First-principles data

crystal	space group	theory	bulk modulus B [GPa]
Ba4TiSn3Si12O36	P312	DFT (r2SCAN)	119
ordered Sn0.25Ge0.5Si0.25	P-4m2	DFT (r2SCAN)	67
USn3	Pm-3m	DFT (r2SCAN)	65
Fe3ZnC	R-3m	DFT (r2SCAN)	161
epsilon-Ti2N	-	DFT (r2SCAN)	217
Nd3N2	P-3m1	DFT (r2SCAN)	77
Ti4MoTe4	I4/m	DFT-PBEsol	78
MgIr3	P63/mmc	DFT (r2SCAN)	253